Computed values

platinum(II) fluoride (PtF2) (#205) by vdW-DF-cx (remark: doubtful: it includes the strain energy of another functional's geometry) -> formation energy per atom -0.57 eV/atom
In3GaAl3P7 (#160), under biaxial strain of +1% in the (0001) plane by r²SCAN -> calculated lowest direct bandgap 1.411 eV
TiMn2S6 (#164) by rev-vdW-DF2 -> lattice parameter along the a axis 3.346 Å, length of lattice vector c 16.29 Å, calculated density 3.682 g/cm3, mean nearest-neighbour distance 2.356 Å
Al3AuO6 (#2), 4 GPa by SCAN0 -> calculated lowest direct bandgap 4.755 eV